Task: estimate the RPBE//rev-vdW-DF2 result for the conversion of adsorbed MoO2I2 and adsorbed boron into adsorbed MoO2I and adsorbed BI on Mo(321) (remark: only an estimate, as no saddle converged; the top lies below the separated reactants or products).
Answer: E_TS − E_IS, with the reactants adsorbed separately as the initial state 0.30 eV

Task: estimate the RPBE//rev-vdW-DF2 result for the conversion of adsorbed CCCHCHCHCC and adsorbed oxygen into adsorbed CCCHCCHCC and adsorbed OH on Ru(10-15).
Answer: E_TS − E_IS, with the reactants adsorbed separately as the initial state 2.12 eV